compound  symmetry  system  theory  result
Rb3Ac(BO3)2  P-3m1  -  r2SCAN meta-GGA  volume per atom 17.8 Å^3/atom
Ni3(PO4)2  P-1  -  r2SCAN+U shifted to the HSE06 gap  refractive index at 28° from [001] at a wavelength of 589 nm 1.76; refractive index at 589 nm for light polarized at 25° to a 1.80; RI (λ = 589 nm, close to the ac-plane normal) 1.81
Zr5NbRu6  Immm  99Ru Mössbauer spectrum  r2SCAN meta-GGA  mean IS (vs. metallic Ru) -0.04 mm/s
Au3Sb2  C2/c  -  r2SCAN meta-GGA  N_5d(EF) of Au in states/(eV·Au atom) 0.11; N_5s(EF) of Sb in states/(eV·Sb atom) 0.031; N_5p(EF) of Sb in states/(eV·Sb atom) 0.58
Sc11Mg9Rh4  Cmmm  -  r2SCAN meta-GGA  average Bader charge of Sc 1.17 e; average Bader charge of Rh -3.02 e
Ba2AlSn2F11  P32  -  r2SCAN meta-GGA  volume per atom 16.9 Å^3/atom
Rb3AuH6  I4/mmm  -  r2SCAN meta-GGA  density of states effective mass for electrons 0.49 m_0; Nc at room temperature 8.6e+18 per cm³; CB1–CB2 separation 1.62 eV; effective mass (holes) 1.0 m_0; m*_DOS,h 1.6 m_0; valence-band effective DOS at room temperature 4.9e+19 per cm³
MgZr2Cu3  P-3m1  -  r2SCAN meta-GGA  Drude plasma frequency 2.45 eV; Fermi velocity vF (rms) 2.68 ×10⁵ m/s; product of resistivity and mean free path 23.4 ×10⁻¹⁶ Ω m²; lowest plasma frequency ωp 2.31 eV; plasma frequency along the direction where it is highest 2.70 eV; ρλ product along the best axis 20.1 ×10⁻¹⁶ Ω m²
CrMnB2  Amm2  -  r2SCAN meta-GGA  volume per atom 8.4 Å^3/atom
MnPt6Zn  P4/mmm  -  r2SCAN meta-GGA  elastic constant C11 314 GPa; elastic constant C12 191 GPa; elastic constant C13 191 GPa; elastic constant C33 309 GPa; elastic constant C44 104 GPa; elastic constant C66 106 GPa
NiIr  R-3m  -  r2SCAN meta-GGA  R(450 nm) 72 %; R(550 nm) 72 %; R(633 nm) 75 %; R(650 nm) 75 %
Rh5Zn4In  P4/mmm  -  r2SCAN meta-GGA  G-modulus 83.9 GPa; Young's modulus (Y) 220 GPa; Poisson's ratio ν 0.31; D_calc 10.6 g/cc; bulk modulus B 191 GPa; universal elastic anisotropy index 0.46